1. GaPt4Si (P4/mmm, tetragonal): LAK density of states within about 0.2 eV of the Fermi level 0.168 states/eV per atom
2. CuCoMo6 (Pm-3, cubic): r²SCAN density of states within about 0.2 eV of the Fermi level 0.746 states/eV per atom, spin polarisation near the Fermi level -15.94 %